Calculated properties

monoclinic InBiO₄ (C2/c) | HSE | theoretical energy band gap: 1.09 eV
rhombohedral YTaN₂ (R3̄m) | HSE12s+SOC | mean atomic volume: 11.9 Å^3/atom